Simulation summary

With RPBE on rescaled r2SCAN geometries, we obtain for Br trapped at a vacancy of Ru in RuSi (Pm-3m) (Br next to 8 Si and 4 Ru) (remark: not checked against measurements; the small cell strains the interstitial, raising its energy) a ZPE-uncorrected E_bind(Br_i–vacancy) with attraction taken as positive of 4.84 eV and a zero-point-corrected vacancy binding energy E_bind of interstitial Br (ZPE from r2SCAN, positive when binding is favorable) of 4.85 eV. Calculations on Br trapped at a vacancy of Ir in AlIr (Pm3̄m) (Br next to 8 Al and 5 Ir) with PBEsol on rescaled r2SCAN geometries (remark: not checked against measurements; the real crystal is probably full of vacancies, unlike this ideal one; the small cell strains the interstitial, raising its energy) yield a ZPE-uncorrected E_bind(Br_i–vacancy) with attraction taken as positive of 5.40 eV and a zero-point-corrected vacancy binding energy E_bind of interstitial Br (ZPE from r2SCAN, positive when binding is favorable) of 5.43 eV. Calculations on Br trapped at a vacancy of Sc in Al3Sc (Pm-3m) (Br next to 12 Al) with PBEsol on rescaled r2SCAN geometries (remark: not checked against measurements) yield a ZPE-uncorrected E_bind(Br_i–vacancy) with attraction taken as positive of 2.95 eV and a zero-point-corrected vacancy binding energy E_bind of interstitial Br (ZPE from r2SCAN, positive when binding is favorable) of 2.95 eV. Calculations on Br trapped at a vacancy of Co in CoSi (P2₁3) (Br next to 7 Si and 6 Co) with RPBE on rescaled r2SCAN geometries (remark: not checked against measurements; the small cell strains the interstitial, raising its energy) yield a ZPE-uncorrected E_bind(Br_i–vacancy) with attraction taken as positive of 3.85 eV and a zero-point-corrected vacancy binding energy E_bind of interstitial Br (ZPE from r2SCAN, positive when binding is favorable) of 3.87 eV.